Calculated properties

A free-standing (112) nanofilm (thickness 0.68 nm) of niobium arsenide in I4₁md (non-symmetric slab, 6 layers of atoms, niobium-terminated upper face decorated with ordered oxygen adatoms at an areal density of 3.2 nm⁻²) was studied in r²SCAN (remark: magnetic here, unlike the bulk, perhaps spuriously; functionals differ widely on its moments), where its largest atomic magnetic moment equals 0.80 μB, its lowest atomic magnetic moment (negative if opposed to the largest) equals -0.03 μB and its net sum of the atomic magnetic moments (per 13-atom cell) equals 1.62 μB.
Within HSE06-D3(BJ)//r2SCAN+rVV10, the reaction H* + H* → H2(g) (recombinative desorption) at two bonded surface atoms (In-H and P-H) on otherwise clean InP(111)A (2×2) (A = 1.80 nm² per surface cell) (remark: not checked against measurements) is found to have a reaction energy (to the separated products) of 0.19 eV, a reaction energy (to the adsorbed products, before desorption) of 0.12 eV and a desorption energy of the gaseous product of 0.07 eV.
Within r²SCAN, a Ga atom (bonded to 4 O; 3.94 Å from the defect) at an O vacancy (charge 0; the missing O was bonded to 4 In; nearest metals In at 1.6 Å, In at 1.9 Å, In at 2.0 Å, In at 2.7 Å and In at 3.6 Å) in amorphous In-Ga-Zn oxide (In:Ga:Zn = 4:1:1) (remark: such values missed their lab check; a learned potential made the glass) is found to have a quadrupole coupling C_Q of ⁷¹Ga of 20.5 MHz and a field-gradient asymmetry η of 0.76.
Within r²SCAN, an O atom (bonded to 1 In, 1 Ga and 2 Zn; to 2 In, 1 Ga and 2 Zn without the defect; 3.48 Å from the defect) at interstitial H (charge -1; as H on metal; nearest metals Zn at 1.9 Å, In at 1.9 Å, Zn at 2.1 Å, Zn at 2.2 Å and In at 3.4 Å) in a-InGaZnO (In:Ga:Zn = 2:1:3) (remark: such values missed their lab check; a learned potential made the glass; usually not the lowest form at this charge; includes a lasting rearrangement of the glass; the sign means little, as η is near 1) is found to have a quadrupole coupling C_Q of ¹⁷O of -1.59 MHz and a field-gradient asymmetry η of 0.94.
The band of the O-H stretch of hydrogen-bonded OH bonded to Si (the lower in wavenumber of 2 such; one mode per cell) at the reacting site before the step O-H* + SiMe3(OEt) → O-SiMe2(OEt)* + CH4 on amorphous SiO2 with 4.1 OH per nm² (1.5 nm² cell) was studied in r2SCAN+rVV10 (remark: not checked against measurements; one small patch, and a learned potential made the glass), where its infrared intensity (per cell, field normal to the surface) equals 0.1 km/mol.
An H atom (of a hydroxyl; nearest O at 0.991 and 1.76 Å; its O has Ga at 1.90 Å (which has 4 O), Zn at 2.19 Å (4 O), Zn at 2.41 Å (4 O)) at interstitial H (charge +1; as a hydroxyl; nearest metals Zn at 2.4 Å, Ga at 2.5 Å, Zn at 2.6 Å, Zn at 2.6 Å and Zn at 2.8 Å) in amorphous gallium zinc oxide with an atomic Ga:Zn ratio of 1:5 was studied in LAK on r2SCAN geometries (remark: such values missed their lab check, which had only other elements; a learned potential made the glass; includes a lasting rearrangement of the glass), where its quadrupole coupling C_Q of ²H equals 0.219 MHz and its field-gradient asymmetry η equals 0.01.
Within r2SCAN on r2SCAN+rVV10 geometries, the reaction Si-C + CH3OH → Si-OCH3 + H-C of one molecule with one Si-C bond in OSG (SiCOH) with a Si-CH₂-Si to Si-O-Si ratio of 1:3 (Si₃₂C₁₆O₄₈H₃₂ cell) (single site chosen for a low-energy transition state: bond length 1.86 Å, Si under attack with 3 O and 1 C neighbors, departing C with 2 H and 2 Si neighbors and angles to the bond of 108°, 111° and 114°) (remark: the same calculation in r2SCAN+rVV10 missed its lab check on reaction energies; the glass is a bond-switching model) is found to have a reaction energy (from the free gas and the empty glass, negative if favourable) of -0.52 eV.
V_O with 2 added H near the a-SiO₂/a-InGaZnO₄ interface (3.1 Å into the a-InGaZnO₄ from interface 2) was studied in r²SCAN (remark: one site in one model; the passivant doesn't stay bonded at the defect; this method missed its lab check), where its O-H bond length (charge state +4) equals 0.986 Å, its harmonic O-H stretch wavenumber (charge state +4) equals 3353 cm-1, its anharmonic O-H stretch wavenumber (charge state +4) equals 3076 cm-1, its harmonic O-D stretch wavenumber (charge state +4) equals 2441 cm-1 and its anharmonic O-D stretch wavenumber (charge state +4) equals 2296 cm-1.
The La_Si defect in silicon carbodiimide nitride in Aea2 was studied in HSE06 (remark: less sure for a partly filled d or f shell; the host's gap may be too narrow; not checked against measurements), where its transition level above valence band (+3/+1) equals 0.34 eV, its transition level below conduction band (+3/+1) equals 5.44 eV, its transition level above valence band (+1/0) equals 0.35 eV and its transition level below conduction band (+1/0) equals 5.43 eV.
Within r2SCAN ΔSCF on HSE06 geometries, an O atom (bonded to 1 Al at 1.70 Å and 1 Hf at 1.90 Å with an angle of 147°; 1.5 Å from the defect's centre; 0.4 Å into the amorphous Al2O3 from the interface) at an O vacancy (charge +2; 0.5 Å into the amorphous Al2O3 from the interface) in a stack of amorphous Al₂O₃ with an amorphous HfO₂ overlayer (remark: atoms' shifts narrowly missed their lab check; one small model of the interface; includes a wider rearrangement of the stack) is found to have a core-level O 1s binding-energy shift (relative to the mean line inside the amorphous Al2O3 without the defect) of -0.32 eV.
the aqueous cleavage of the Al-O bond of Al(OH)2(H2O)-OSi(OH)3 (a cluster model of a silicate of Al) by acetic acid (3 added explicit waters, c(etchant) = 1 mol/L, via initial addition of the new group to the metal) was studied in ωB97M-V/SMD//B3LYP-D4 (remark: this method missed its lab check; includes the metal's uptake of water; the metal may hold too few waters; forms with a further bridge, which can be much lower, were left out), where its electronic energy of the product complex relative to the separated reactants equals -82.7 kJ/mol.
The removal of one surface atom as Zr(g) on initially bare ZrN(100) after substitution of 1.2 N per nm², each by 2 O (surface area of 0.84 nm² per cell) was studied in r2SCAN+rVV10 (remark: not checked against measurements; an upper bound), where its removal energy (at the easiest site found, with any ligands taken from the surface) equals 8.18 eV.
An O atom (neighbours Ga at 1.90 Å (which has 4 O), Ga at 1.90 Å (4 O), Ga at 2.01 Å (5 O), Zn at 2.22 Å (5 O); 2.72 Å from the defect) at an O vacancy (charge +2; the missing O was bonded to 2 Ga and 1 Zn; nearest metals Zn at 2.4 Å, Ga at 2.5 Å, Ga at 2.8 Å, Ga at 2.9 Å and Zn at 3.3 Å) in amorphous gallium zinc oxide with an atomic Ga:Zn ratio of 2:1 was studied in LAK with a full core hole on r2SCAN geometries (remark: such values missed their lab check; a learned potential made the glass), where its shift of the onset of the O K-edge absorption (relative to the same atom without the defect) equals -0.18 eV and its shift of the centroid of the O K-edge absorption (relative to the same atom without the defect) equals 0.11 eV.
Within r²SCAN, an O atom (bonded to 3 Ga and 1 Zn at 1.92 to 2.25 Å) in amorphous Ga-Zn oxide (Ga:Zn = 5:1) (defect-free, quenched sample 4) (remark: such values missed their lab check; a learned potential made the glass) is found to have a quadrupole coupling C_Q of ¹⁷O of -2.62 MHz and a field-gradient asymmetry η of 0.33.
Within PBEsol ΔSCF on r2SCAN+rVV10 geometries, a surface Ga atom (bonded to 5 O, and to O of the adsorbate; 1.8 Å below the adsorbate-free surface's top heavy atom) beside intact adsorbed MeOH on hydroxyl-covered β-Ga₂O₃(010) slab with 5.8 terminal and 5.8 bridging OH per nm² of surface (coverage 0.73 × 10¹⁴ cm⁻²) (remark: its lab check passed, but had no case like this; its calibration, in a metal, may not carry over) is found to have a core-level Ga 2p3/2 binding energy (from the vacuum level of the adsorbate-free surface, calibrated to one measured line) of 1122.32 eV.
O_P–Hᵢ in 3C-gallium(III) phosphide (charge +2, Cs symmetry, local vibrational mode: the 3rd highest of 4, a bend or wag of H across its bond to O) was studied in PBEsol at r2SCAN's lattice, where its harmonic wavenumber (64-site cell, one k-point) equals 601 cm-1.
Within HSE06 on r2SCAN geometries, an O atom (bonded to 3 In and 1 Zn at 2.04 to 2.31 Å) in amorphous indium zinc oxide with an atomic In:Zn ratio of 5:1 (quenched sample no. 3, free of defects) (remark: such values missed their lab check; a learned potential made the glass) is found to have a quadrupole coupling C_Q of ¹⁷O of -1.95 MHz.
Within PBEsol at r2SCAN's lattice, a vacancy of O next to interstitial H in wurtzite BeO in P63mc (charge +1, C3v symmetry, local vibrational mode: the 2nd highest of 2) (remark: the H fills the vacancy; may lie within the host's longitudinal optical band) is found to have a harmonic wavenumber of 1083 cm-1.
Within B3LYP-D4/C-PCM with no outer waters, the aqueous species Ag(C₃H₂O₄)(OH)²⁻ (linear, singlet, ligand bound by 1 carboxyl O; ligand, in any protonation state: malonate) is found to have a bond length from Ag to the ligand's carboxyl O of 2.123 Å and a bond length from Ag to hydroxide of 2.081 Å.
cadmium telluride in F4̄3m (sheared along [100] on (001), cell otherwise free to relax) was studied in GGA-PBEsol, where its true shear stress (at 21% shear strain) equals 4.11 GPa, its true shear stress (at 24.5% shear strain) equals 4.71 GPa, its true shear stress (at 25.4% shear strain) equals 4.82 GPa, its true shear stress (at 26.2% shear strain) equals 4.82 GPa, its true shear stress (at 26.7% shear strain) equals 4.77 GPa and its true shear stress (at 27.1% shear strain) equals 4.40 GPa.
Within rev-vdW-DF2, BHOC(CH₃)(CHC(CH₃)(O))* → BH* + acac* on Rh(100) (acac: acetylacetonate) (remark: a lower path, on which other bonds change too, may exist; the barrier may be far too high, as the path may not begin at the reactant's lowest pose; further bonds break past the saddle) is found to have a B-O distance in the transition state (breaking bond) of 2.03 Å, a magnitude of the transition state's imaginary frequency (rigid slab) of 262 cm-1, a net Bader charge on the adsorbate in the transition state of -0.35 e and a zero-point correction to the forward barrier of -0.03 eV.
A surface W atom (bonded to H, O and 10 W; 1.2 Å below the adsorbate-free surface's top heavy atom) beside the adsorbed product of the step SiH3(NiPr2) → SiH3* + NiPr2* on O-covered W(110) (0.50 ML, threefold sites, 2×1) (coverage 0.88 × 10¹⁴ cm⁻²) was studied in r2SCAN ΔSCF on r2SCAN+rVV10 geometries (remark: its lab check passed, but had no case like this; the product may have lower forms), where its core-level W 4f7/2 binding energy (from the Fermi level, calibrated to one measured line) equals 31.43 eV, its core-level W 4f7/2 binding-energy shift (relative to the substrate's own line) equals 0.04 eV, its initial-state part of the W 4f7/2 shift (relative to the substrate's own line) equals 0.18 eV and its final-state (screening) part of the W 4f7/2 shift (relative to the substrate's own line) equals -0.14 eV.
The reaction O-H* + AlMe2(OiPr) → O-AlMe(OiPr)* + CH4 (first ligand exchange) on hydroxylated wz-ZnO(101̄0) surface bearing 3.0 terminal and 3.0 bridging OH plus 3.0 H₂O per nm² (A = 1.34 nm² per surface cell) was studied in r2SCAN+rVV10, where its zero-point correction to the activation barrier (from the adsorbed state) equals -0.11 eV, its zero-point correction to the transition-state energy (relative to the separated reactants) equals -0.05 eV, its zero-point correction to the adsorption energy before reaction equals 0.06 eV and its zero-point correction to the reaction energy (from the separated reactants to the separated products) equals -0.01 eV.
Ag on Hf's site in HfZrO4 in Pc (net spin 1 μB at charge 0 and 0 μB at charge -1) was studied in HSE06 (remark: such barriers missed their lab check, and real ones can be far lower), where its Marcus capture barrier (electron capture at charge 0) equals 2.39 eV.